Simulation summary

According to r2SCAN with a full core hole, an O atom (neighbours Ga at 2.01 Å (which has 5 O), In at 2.18 Å (6 O), In at 2.18 Å (5 O), In at 2.19 Å (6 O); 3.07 Å from the defect) at an O vacancy (charge +2; the missing O was bonded to 3 In and 1 Ga; nearest metals Ga at 1.9 Å, In at 2.3 Å, In at 2.5 Å, In at 2.5 Å and In at 3.4 Å) in In-Ga-O in the amorphous phase (In:Ga at. ratio 3:1) (remark: such values missed their lab check; a learned potential made the glass; includes a lasting rearrangement of the glass) has an O K-edge XANES onset shift (same atom, with defect minus without) of -0.25 eV and an O K-edge absorption centroid shift relative to the same atom without the defect of 0.34 eV.
According to LAK with a full core hole on r2SCAN geometries, an O atom (neighbours Ga at 1.91 Å (which has 4 O), Zn at 1.97 Å (4 O), Zn at 2.05 Å (5 O), In at 2.63 Å (6 O); 1.75 Å from the defect) at an O vacancy (charge +2; the missing O was bonded to 1 In, 1 Ga and 1 Zn; nearest metals Ga at 1.7 Å, Zn at 2.4 Å, In at 2.9 Å, Zn at 3.1 Å and In at 3.6 Å) in amorphous InGaZnO4 (cooled at 270 K/ps) (remark: such values missed their lab check; a learned potential made the glass; the structure isn't a minimum in HSE06) has an O K-edge XANES onset shift (same atom, with defect minus without) of -0.66 eV and an O K-edge absorption centroid shift relative to the same atom without the defect of -0.49 eV.